{"compound": "NH2/NH-terminated β-Si3N4(0001) (6.0 and 6.0 nm⁻², respectively)", "system": "reaction N-H* + Mg(EtCp)2 → N-Mg(EtCp)* + EtCpH (first ligand exchange), in-plane supercell area of 1.50 nm²", "method": "rev-vdW-DF2//r2SCAN+rVV10", "remark": "not checked against measurements; a ligand has slipped in that state", "energy of adsorption of the unreacted species (exothermic taken as negative) [eV]": -0.71}
{"compound": "α-cristobalite SiO2(101) with 4.9 single silanols per nm²", "system": "reaction Y-O-H* + TiCl4 → Y-O-TiCl3* + HCl (next cycle's ligand exchange; following O-H* + YCp3 → O-Y(C5H5)2* + CpH and then O-Y(C5H5)2* + H2O → O-Y(C5H5)(OH)* + CpH and then O-Y(C5H5)(OH)* + H2O → O-Y(OH)2* + CpH; the grafted Y is bonded to three O and one OH of the surface), 1.63 nm² cell", "method": "rev-vdW-DF2//r2SCAN+rVV10", "remark": "not checked against measurements; a surface group had already gained or lost an atom, unlike in the equation; the starting fragment isn't quite the equation's", "energy of adsorption of the unreacted species (exothermic taken as negative) [eV]": -1.78, "reaction energy from separated reactants to separated products [eV]": -0.88, "ΔE_rxn (separated reactants → separated products, best site found) [eV]": -1.07, "reaction energy ΔEr before product desorption, referenced to the separated reactants [eV]": -1.30, "ΔE_des (gaseous product) [eV]": 0.42}
{"compound": "β-ZrF4(100) plus one ZrF4 formula unit", "system": "ligand transfer F* + AlCl(CH3)2 → Cl* + AlF(CH3)2, which hands Cl to the added Zr atom (originally bonded to 6 F; already with 1 Cl in place of as many F), surface area of 1.54 nm² per cell", "method": "HSE06-D3(BJ)//r2SCAN+rVV10", "remark": "not checked against measurements", "adsorption energy of the unreacted molecule (negative = exothermic) [eV]": -1.58, "reaction energy from the separated reactants to the separated products [eV]": 0.24, "ΔE from separated reactants to adsorbed products, prior to desorption [eV]": -1.43, "E_des(product) [eV]": 1.67, "reaction energy from the separated reactants to the separated products, in the surface's lowest form found [eV]": 0.05}
{"compound": "H/Si(110) surface, H-covered everywhere but the reaction site", "system": "reaction SiH2Cl2(g) → SiH2Cl* + Cl* (dissociative adsorption) at two top atoms that face each other across a trough (bare Si and bare Si), A = 1.25 nm² per surface cell", "method": "RPBE//r2SCAN+rVV10", "remark": "not checked against measurements", "precursor-state adsorption energy before reaction (negative = bound) [eV]": 0.16, "energy change on going from the separated reactants to the product [eV]": -1.53}
{"compound": "Ge(100)-(2×1), with one Br on each dimer atom", "system": "etch step (*Ge)2(*GeBr)GeBr + NH3(g) → (*Ge)2(*GeBr)Ge(NH2) + HBr(g) (NH3 replacing Br), 1.28 nm² cell", "method": "r2SCAN+rVV10", "remark": "not checked against measurements", "adsorption energy of the pre-reaction complex (negative if exothermic) [eV]": -0.20, "reaction energy from separated reactants to separated products [eV]": 0.78, "reaction energy before product desorption (relative to isolated reactants) [eV]": 0.54, "E_des of the gaseous product [eV]": 0.24}
{"compound": "fluorinated wurtzite ZnO(10-10), with 11.9 F per nm²", "system": "ligand transfer F* + B(NMe2)3 → NMe2* + BF(NMe2)2, which hands NMe2 to a top Zn atom (originally bonded to 4 F and 1 O), 1.34 nm² cell", "method": "HSE06-D3(BJ)//r2SCAN+rVV10", "remark": "not checked against measurements; its electronic state is in doubt; the surface is metastable, as it has a lower form", "adsorption energy of the unreacted molecule (negative = exothermic) [eV]": -0.63}
{"compound": "(01-12) GaF3 with one additional GaF3 unit", "system": "ligand transfer F* + SiCl2(CH3)2 → Cl* + SiFCl(CH3)2, which hands Cl to the added Ga atom (originally bonded to 6 F), surface area of 2.01 nm² per cell", "method": "RPBE//r2SCAN+rVV10", "remark": "not checked against measurements", "adsorption energy of the unreacted molecule (negative = exothermic) [eV]": 0.30, "ΔE from separated reactants to adsorbed products, prior to desorption [eV]": 0.80, "reaction energy from the separated reactants to the separated products, in the surface's lowest form found [eV]": -0.74}
{"compound": "hydroxylated monoclinic HfO2(-111), with 2.3 terminal OH, 2.3 bridging OH and 2.3 H2O per nm²", "system": "reaction O-H* + Hf(NEtMe)4 → O-Hf(NEtMe)3* + HNEtMe (first ligand exchange), in-plane supercell area of 1.31 nm²", "method": "HSE06-D3(BJ)//r2SCAN+rVV10", "remark": "not checked against measurements; includes a rearrangement of the surface; other bonds change too", "energy of adsorption of the unreacted species (exothermic taken as negative) [eV]": -1.64}
{"compound": "clean GaAs(111)A-(2×2) surface", "system": "reaction H2S(g) → SH* + H* (dissociative adsorption; SH goes to the Ga atom and H to the As atom) at two bonded surface atoms (bare Ga and bare As), A = 1.66 nm² per surface cell", "method": "ωB97M-V//r2SCAN+rVV10", "remark": "not checked against measurements", "precursor-state adsorption energy before reaction (negative = bound) [eV]": -0.42, "energy change on going from the separated reactants to the product [eV]": -0.64}
{"compound": "Si0.5Ge0.5(100)-(2×1), with one H on each dimer atom", "system": "etch step (*Ge)2(*SiH)Ge• + Cl2(g) → (*Ge)2(*SiH)GeCl + Cl(g) (the dangling bond taking Cl from Cl2), 1.22 nm² cell", "method": "RPBE//r2SCAN+rVV10", "remark": "not checked against measurements; one random arrangement of the alloy; without the halogen atom's spin-orbit coupling", "adsorption energy of the pre-reaction complex (negative if exothermic) [eV]": 0.10}
{"compound": "unpassivated surface of amorphous Al2O3", "system": "etch step NF3(g) → 2 F (each on 1 Al) + NF (on 2 Al and 2 O), with the surface's Al-O formed, and Al-O parted (NF3 breaking its N-F bond), simulation cell of 1.11 nm²", "method": "r2SCAN+rVV10", "remark": "not checked against measurements; one patch of a glass that a learned potential made", "adsorption energy of the pre-reaction complex (negative if exothermic) [eV]": -0.50, "E_rxn (product minus isolated reactants) [eV]": -4.21}
{"compound": "fluorinated β-Ga2O3(010) with 11.6×10¹⁴ F/cm²", "system": "ligand transfer F* + TiCl4 → Cl* + TiFCl3, which hands Cl to a top Ga atom (originally bonded to 3 F and 2 O; already with 2 Cl in place of as many F), surface area of 1.37 nm² per cell", "method": "ωB97M-V//r2SCAN+rVV10", "remark": "not checked against measurements; the surface is metastable, as it has a lower form", "adsorption energy of the unreacted molecule (negative = exothermic) [eV]": -1.36}
{"compound": "(100) facet of HfF4", "system": "ligand transfer F* + Sn(CH3)4 → CH3* + SnF(CH3)3, which hands CH3 to a top Hf atom (originally bonded to 6 F), surface area of 1.52 nm² per cell", "method": "rev-vdW-DF2//r2SCAN+rVV10", "remark": "not checked against measurements", "adsorption energy of the unreacted molecule (negative = exothermic) [eV]": -0.33, "reaction energy from the separated reactants to the separated products [eV]": 1.18, "ΔE from separated reactants to adsorbed products, prior to desorption [eV]": -0.32, "E_des(product) [eV]": 1.50}
{"compound": "bare GaP(110)", "system": "etch step *PH + HCl(g) → Cl (on 1 Ga) + *PH-H (HCl splitting its H-Cl bond; once the site has reacted with 1 HCl), 1.25 nm² cell", "method": "r2SCAN+rVV10", "remark": "not checked against measurements", "adsorption energy of the unreacted molecule (negative = exothermic) [eV]": -0.85, "energy change from the separated reactants to the product [eV]": -0.56}
{"compound": "clean (001) surface of anatase TiO2", "system": "etch step *Ti + *OH + HCl(g) → *Ti-Cl + H2O(g) (HCl turning OH into H2O; once the site has reacted with 1 HCl), surface area of 1.28 nm² per cell", "method": "RPBE//r2SCAN+rVV10", "remark": "not checked against measurements; the surface is metastable, as it has a lower form", "adsorption energy of the unreacted molecule (negative = exothermic) [eV]": 0.16}